First-principles data

Compound; Space group; Case; Method; Result
AgCrHfS4; P2/m; +1.6% uniaxial strain along [100], other dimensions held; GGA-PBE; magnetization M 0.43 μ_B/atom
In2CTe; No. 160; (0001) plane strained biaxially by +1.5%, remaining dimensions unchanged; PW91; mean density of states in a window of roughly ±0.2 eV centred on EF 0.017 states/eV per atom
Zn3SiO5; P4/nmm; -0.5% biaxial strain in the (001) plane; GGA-PBE; "E_strained − E_unstrained 0.397 meV atom⁻¹; mean in-plane stress σ∥ (positive = tensile) -1.002 GPa"
TiZrPTe2; -; 2D slab, +4.8% in-plane uniaxial strain perpendicular to the shortest lattice vector, other dimensions fixed; GGA-PBE; work function φ 5.08 eV